r²SCAN gives the (110) surface of Mg2Ge3O8 [C2/m] (ending in O over O and Mg) an O surface-atom displacement along the outward normal, referenced to the slab center of 0.07 Å.